compound & method & remark & result \\
\hline
asymmetric 43.2° grain boundary (5 -8 4)/(-10 -2 1) (Σ35) in fcc Cu & GGA-PBEsol & not checked against measurements & grain boundary energy 1.08 J/m² \\
the Σ9 (221)[1-10] symmetric tilt grain boundary in bcc W & r2SCAN meta-GGA & this method missed its lab check & grain boundary energy 2.921 J/m²; area-normalised excess volume 0.24 Å \\
Σ57 (871)[-111] symmetric tilt grain boundary in fcc Rh & r2SCAN meta-GGA & this method missed its lab check; a lower structure may exist & grain boundary energy 1.286 J/m²; area-normalised excess volume 0.25 Å \\
asymmetric 52.2° grain boundary (3 -4 0)/(2 -11 10) (Σ75) in fcc Al & GGA-PBEsol & not checked against measurements & grain boundary energy 0.55 J/m² \\
Σ3 (110)/(114)[1-10] asymmetric tilt grain boundary in fcc Ir & r2SCAN meta-GGA & this method missed its lab check & grain boundary energy 1.145 J/m²; area-normalised excess volume 0.21 Å \\
Σ9 (114)[1-10] symmetric tilt grain boundary in rock-salt TiC & GGA-PBEsol & not checked against measurements & grain boundary energy 1.808 J/m² \\
Σ19 (331)[1-10] symmetric tilt grain boundary in bcc Ta & r2SCAN meta-GGA & this method missed its lab check; may depend on the cell's size & grain boundary energy 1.347 J/m²; area-normalised excess volume 0.12 Å \\
(1 -3 -1)//(-4 2 -1) asymmetric boundary (78°) in MnP-structured RhSi & r2SCAN meta-GGA & not checked against measurements; a lower structure may exist & grain boundary energy 1.05 J/m² \\
Σ3(22-1)/(001)[1-10] asymmetric tilt GB in diamond cubic C & HSE06 hybrid DFT & not checked against measurements; a lower structure may exist & grain boundary energy 3.766 J/m² \\
Σ3(11-1)/(-1-15)[1-10] asymmetric tilt GB in diamond cubic Si & HSE06 hybrid DFT & not checked against measurements; a lower structure may exist & grain boundary energy 0.697 J/m² \\
the (201)[010] symmetric tilt grain boundary in C11b WSi2 & GGA-PBEsol & not checked against measurements; a lower structure may exist & grain boundary energy 2.122 J/m² \\
the asymmetric 44° grain boundary (0 1 -3)/(0 2 -1) in MnP-type NiSi & GGA-PBEsol & not checked against measurements & grain boundary energy 0.95 J/m² \\